Computed values

Q: What does HSE06+D3 give for C2H3P in Cmc21 (at 3 GPa)?
A: The calculated band gap is 3.79 eV.

Q: What does DFT-PBEsol give for Ce2AsCl2I in P4mm, #99?
A: The volume is 24.8 Å³/atom.